Computed values

## Ti$_{2}$CN (P$\bar{1}$), V$_{Ti}^{0}$ center (next to 3 C and 3 N), 32-atom simulation cell
GGA-PBEsol results
mean radial displacement of the defect's first coordination shell (positive outward): 0.070 Å
largest atomic shift in the host crystal: 0.103 Å

## TaSi$_{4}$C$_{5}$ (P3m1), V$_{Ta}^{0}$ center, 40-atom simulation cell
GGA-PBEsol results
mean radial displacement of the defect's first coordination shell (positive outward): 0.077 Å
largest atomic shift in the host crystal: 0.295 Å

## ordered Zn$_{0.25}$Cd$_{0.75}$S (Cm), S$_{Cd}^{0}$ center (site 2 of 3), 32-atom simulation cell
r²SCAN results
mean radial displacement of the defect's first coordination shell (positive outward): 0.187 Å
largest atomic shift in the host crystal: 1.585 Å

## intermetallic LuGa$_{3}$ (Pm$\bar{3}$m), Lu$_{Ga}^{0}$ center, 32-atom simulation cell
r²SCAN results
mean radial displacement of the defect's first coordination shell (positive outward): 0.055 Å
largest atomic shift in the host crystal: 0.142 Å

## chalcopyrite InLiTe$_{2}$, Li$_{In}^{0}$ center, 32-atom simulation cell
r²SCAN results
mean radial displacement of the defect's first coordination shell (positive outward): -0.032 Å
largest atomic shift in the host crystal: 0.076 Å

## intermetallic RhCoAl$_{2}$ (P4/mmm), V$_{Rh}^{0}$ center, 32-atom simulation cell
GGA-PBE results
remark: doubtful: the result may have an error that comes from the set-up or the analysis
mean radial displacement of the defect's first coordination shell (positive outward): -0.036 Å

## NbTaCN (R3m), V$_{Ta}^{0}$ center, 28-atom simulation cell
GGA-PBE results
mean radial displacement of the defect's first coordination shell (positive outward): 0.064 Å
largest atomic shift in the host crystal: 0.173 Å

## ilmenite-type TaLiO$_{3}$, V$_{Li}^{0}$ center, 40-atom simulation cell
GGA-PBEsol results
mean radial displacement of the defect's first coordination shell (positive outward): 0.087 Å
largest atomic shift in the host crystal: 0.152 Å

## CuAu-ordered In$_{0.5}$Ga$_{0.5}$Sb (P$\bar{4}$m2), Ga$_{Sb}^{0}$ center, 32-atom simulation cell
GGA-PBEsol results
mean radial displacement of the defect's first coordination shell (positive outward): -0.186 Å
largest atomic shift in the host crystal: 0.222 Å

## ordered Zr$_{0.5}$Ti$_{0.5}$S$_{2}$ (P2$_{1}$/m), V$_{Zr}^{0}$ center, 24-atom simulation cell
GGA-PBEsol results
mean radial displacement of the defect's first coordination shell (positive outward): -0.239 Å
largest atomic shift in the host crystal: 1.331 Å

## ordered W$_{0.5}$Mo$_{0.5}$Se$_{0.5}$Te$_{1.5}$ (P3m1), Mo$_{W}^{0}$ center, 24-atom simulation cell
rev-vdW-DF2 results
mean radial displacement of the defect's first coordination shell (positive outward): -0.001 Å
largest atomic shift in the host crystal: 0.009 Å

## Ga2PAs (Pm), neutral Ga vacancy (site 6 of 6), 24-atom cell
r²SCAN results
mean radial displacement of the defect's first coordination shell (positive outward): -0.056 Å
largest atomic shift in the host crystal: 0.109 Å